Computed values

## iridium (Fm3̄m), Ru-O complex (substitutional Ru and off-center substitutional O on two Ir sites), 2.96 Å pair in a 108-site cell, parent sites 2.72 Å apart, 1 host atom common to both first shells, O–Ir coordination number 3
r2SCAN meta-GGA results
shortest O-Ir distance: 2.00 Å
displacement of O off the lattice site: 1.10 Å